DFT results

crystal & space group & case & theory & result \\
\hline
Be1 N2 O1 Sr3 & P4/mmm, tetragonal & - & r²SCAN & mean electron mass 0.32 electron masses \\
Pb1 Rh4 Si3 Y4 & I4mm, tetragonal & - & r²SCAN+SOC & volume 19.9 Å³ per atom \\
Al2 Hf1 N1 & Immm, orthorhombic & - & WC & density of states within about 0.2 eV of the Fermi level 0.244 states/eV per atom; mean Fermi velocity 6.149 10⁵ m/s \\
Ag2 Au1 Cd5 & Immm, orthorhombic & - & HSE12s & density of states within about 0.4 eV of the Fermi level 0.234 states/eV per atom \\
Pb2 Se1 Te2 Zn1 & I-4m2, tetragonal & - & LDA & energy of formation -0.18 eV per atom \\
As2 Pd1 & C2/c, monoclinic & - & TASK & hole mass (harmonic mean over directions) 0.244 m_e \\
Ag1 Ga1 Sr2 & P4/mmm, tetragonal & - & MACE-MPA-0 (machine-learned potential) & bulk modulus 26 GPa \\
AlSiP & P3m1 & -1.5% biaxial strain in the (0001) plane & r²SCAN & volume 20.0 Å³ per atom \\